GGA-PBE run on TbNi12ZnIn2 [Pmm2] (remark: 4f levels left out) finished: computed band gap on the k-point mesh, which may exceed the true gap (0 if below 0.1 eV) = 0.00 eV
PBE+U run on orthorhombic Mn2Na4O5 [Fddd, orthorhombic] finished: computed band gap on the k-point mesh, which may exceed the true gap (0 if below 0.1 eV) = 1.93 eV
PBE+U run on La3GdO4Br4 [P4mm] finished: computed band gap on the k-point mesh, which may exceed the true gap (0 if below 0.1 eV) = 3.96 eV
PBE+U run on triclinic WMnAu4O6 [P-1, triclinic] finished: computed band gap on the k-point mesh, which may exceed the true gap (0 if below 0.1 eV) = 0.00 eV
r²SCAN run on monoclinic VMnTb2O6 [P21/c, monoclinic] (remark: 4f levels left out) finished: computed band gap on the k-point mesh, which may exceed the true gap (0 if below 0.1 eV) = 0.47 eV
r²SCAN run on rhombohedral Re2CrCa4O12 [R-3m, rhombohedral] finished: computed band gap on the k-point mesh, which may exceed the true gap (0 if below 0.1 eV) = 0.00 eV
r²SCAN run on orthorhombic CrCaBO4 [Ccc2, orthorhombic] finished: computed band gap on the k-point mesh, which may exceed the true gap (0 if below 0.1 eV) = 0.78 eV
PBE+U run on K2FeNb5O15 [Cmmm] finished: computed band gap on the k-point mesh, which may exceed the true gap (0 if below 0.1 eV) = 1.40 eV
PBE+U run on rhombohedral Mn2YSbO6 [R3, rhombohedral] finished: computed band gap on the k-point mesh, which may exceed the true gap (0 if below 0.1 eV) = 1.85 eV
GGA-PBE run on cubic GaZn2Ni20B6 [Fm-3m, cubic] finished: computed band gap on the k-point mesh, which may exceed the true gap (0 if below 0.1 eV) = 0.00 eV
PBE+U run on Mn2Dy2O7 pyrochlore (remark: 4f levels left out) finished: computed band gap on the k-point mesh, which may exceed the true gap (0 if below 0.1 eV) = 0.99 eV
GGA-PBE run on Y2CoP3 [P6/mmm] finished: computed band gap on the k-point mesh, which may exceed the true gap (0 if below 0.1 eV) = 0.00 eV